DFT results

r²SCAN gives tantalum ruthenium nitride (TaRuN2) [P-6] a DOS near EF (about ±0.4 eV) of 0.564 states/eV per atom.